Within r2SCAN+U, NiBO3 (space group R-3c) is found to have a magnetic polarization J of 0.28 T and an electron spin polarisation at εF of 100 %.
Zn3Fe9(PO4)8 (space group P-1) was studied in r2SCAN+U, where its magnetic polarization J equals 0.078 T.